Ir (space group Fm-3m, no. 225), isolated [111] wire in vacuum, 0.44 nm in diameter,, 7 atoms per repeat, in a competing spin state with moments of up to 0.79 μB that sum to 4.14 μB
functional: PBEsol on rescaled r2SCAN geometries
relative energy per 7-atom cell (above its spin state with moments of up to 1.41 μB that sum to 7.3 μB): 0.061 eV